Computed values

Task: estimate the r²SCAN molecular dynamics result for one impact of a neutral 25 eV Cl atom on restructured a-Si₃N₄ with NH₂ and NH (incident along the normal, on a line that passes 1.12 Å from N 4.2 Å below the top and 0.41 Å from Si 5.2 Å below the top, slab at 0 K, depths below the host's highest atom, negative above it) (remark: one trajectory, not a mean; a learned potential made the glass).
Answer: kinetic energy of the slab (at 33 fs) 0.53 eV, kinetic energy of the slab (at 39 fs) 1.94 eV, kinetic energy of the slab (at 45.4 fs) 6.02 eV, kinetic energy of the slab (at 83.6 fs) 7.73 eV, kinetic energy of the slab (at 241.1 fs) 5.25 eV and kinetic energy of the slab (at 362.5 fs) 3.94 eV

Q: What does r²SCAN molecular dynamics give for one impact of a neutral 50 eV Ar atom on fluorinated monoclinic HfO₂ (-111) with 18.3 fluorine atoms per square nanometre, after 4.6 replacements per square nanometre of an O atom by 2 fluorine atoms (incident along the normal, aimed at a point 0.1 Å from the highest Hf atom, on a line that passes 1.35 Å from F 1.2 Å above the top and 1.67 Å from F 1.0 Å above the top, slab at 0 K, depths below the host's highest atom, negative above it) (remark: one trajectory, not a mean)?
A: The kinetic energy of the slab (at 0.8 fs) is 0.00 eV, the kinetic energy of the slab (at 5 fs) is 0.00 eV, the kinetic energy of the slab (at 9.2 fs) is 0.01 eV, the kinetic energy of the slab (at 13.5 fs) is 0.27 eV, the kinetic energy of the slab (at 18.1 fs) is 3.32 eV and the kinetic energy of the slab (at 23.7 fs) is 14.41 eV.

Task: estimate the r²SCAN molecular dynamics result for one impact of a neutral 25 eV Xe atom on Si(100)-(2×1) surface with all dimers doubly occupied by Br (one per dimer atom) (incident along the normal, aimed at a point 0.1 Å from the highest Si atom, on a line that passes 0.77 Å from Br 2.1 Å above the top and 0.10 Å from Si at the top, slab at 0 K, depths below the host's highest atom, negative above it) (remark: one trajectory, not a mean).
Answer: kinetic energy of the slab (at 1.3 fs) 0.00 eV, kinetic energy of the slab (at 11.6 fs) 0.00 eV, kinetic energy of the slab (at 22.3 fs) 0.01 eV, kinetic energy of the slab (at 33.3 fs) 0.15 eV, kinetic energy of the slab (at 45.8 fs) 3.42 eV and kinetic energy of the slab (at 48.8 fs) 5.56 eV